DFT results

YAG (Y3Al5O12) (Ia-3d), Ni on Y's site / r²SCAN / closest nickel–oxygen distance, charge state -1 2.04 Å / Ni off-site displacement, q = -1 0.56 Å / closest nickel–oxygen distance, charge state -2 2.00 Å / Ni off-site displacement, q = -2 0.93 Å